Within rev-vdW-DF2//r²SCAN+rVV10, H2O adsorbed on a full inhibitor layer of butyl(dimethylamino)dimethylsilane (bound by SiMe2(nBu)(NMe2) + H* → SiC6H15* + C2H7N; 2.5 per nm²) on amorphous HfO$_{2}$ with 6.7 OH/nm² (supercell area of 1.19 nm²) (remark: r2SCAN+rVV10 missed its lab check on layers' densities and losses; one patch of a glass that a learned potential made) is found to have a non-dissociative adsorption energy (negative if bound) of -0.92 eV.